First-principles data

| Crystal | Space group | Case | Theory | Remark | Result |
|---|---|---|---|---|---|
| (0 1 0) TaZrC2 surface | No. 59 | film 4.6 angstroms in thickness | hybrid DFT (HSE06) | - | electronic DOS in a window of about ±0.2 eV centered on the Fermi energy 0.280 states/eV per atom |
| MgIrP | P21/c | Pt substituting for Ir, 1 in 8 | DFT (r2SCAN) | - | electronic DOS in a window of about ±0.4 eV centered on the Fermi energy 0.210 states/eV per atom |
| Al9Sc2Mg | No. 123 | neutral Mg-on-Sc antisite (MgSc), 48 atoms per supercell, pure elements as reference | hybrid DFT (HSE06) | doubtful: it includes the strain energy of another functional's geometry | formation energy 2.1 eV |
| (1 0 0) NbZrHf2N4 surface | No. 119 | film 4.5 angstroms in thickness | PET-OMAD-S (machine-learned potential) | - | surface energy per unit area 1.3 J m⁻² |
| (1 0 0) PdLaGeP surface | No. 129 | film 8.3 angstroms in thickness | HSE12s | - | electron work function 3.7 eV |
| SnSi5C4Ge2 | No. 25 | neutral Ge-on-Sn antisite (GeSn), 48 atoms per supercell, pure elements as reference | DFT (PBEsol) | - | formation energy -0.7 eV |
| Ru2CaO6 | No. 162 | - | r2SCAN+D3(BJ) | - | mean atomic volume 12 Å3/atom |
| (0 0 1) Pt2ZrHfLa2 surface | No. 72 | film 7.0 angstroms in thickness | DFT (PBEsol) | - | electron work function 3.2 eV |